formula & symmetry & system & method & remark & result \\
\hline
monoclinic HfO$_{2}$ & P2$_{1}$/c & W-Si pair (W$_{\mathrm{Hf}}$–Si$_{\mathrm{Hf}}$), ground-state configuration in each charge state & HSE06 hybrid DFT & the supercell may bias an open shell's anisotropy; not checked against measurements & algebraically smallest eigenvalue of P$_{ij}$, the elastic dipole tensor, in the 0 charge state (positive if the crystal expands) -19.7 eV; middle principal value of the elastic dipole tensor P$_{ij}$ at q = 0 (positive = expands the crystal) -1.8 eV; largest principal value of the elastic dipole tensor in charge state 0 (positive for lattice expansion) 1.6 eV \\
α-quartz SiO$_{2}$ & P3$_{2}$21 & Li-Mg pair (Li$_{\mathrm{i}}$–Mg$_{\mathrm{Si}}$), ground-state configuration in each charge state & HSEsol & the supercell may bias an open shell's anisotropy; not checked against measurements & algebraically smallest eigenvalue of P$_{ij}$, the elastic dipole tensor, in the 0 charge state (positive if the crystal expands) -0.6 eV; middle principal value of the elastic dipole tensor P$_{ij}$ at q = 0 (positive = expands the crystal) 4.3 eV; largest principal value of the elastic dipole tensor in charge state 0 (positive for lattice expansion) 10.2 eV \\
4H-SiC & P63mc & Cl on C's site next to vanadium (V, which isn't a vacancy) on Si's site, in its lowest form at each charge & HSE06 hybrid DFT & not checked against measurements & lowest diagonal component of the elastic dipole tensor in its principal axes, for charge state +3 and a Fermi level at the valence band edge (positive if it swells the crystal) 0.0 eV; intermediate principal value of the force dipole tensor (elastic dipole, positive for dilation of the crystal) in the +3 charge state, E$_{F}$ at the valence band top 26.8 eV; P$_{1}$ in the +3 charge state for E$_{F}$ = E$_{v}$ (elastic dipole principal values ordered P$_{1}$ ≥ P$_{2}$ ≥ P$_{3}$, positive for dilatation of the crystal) 27.3 eV \\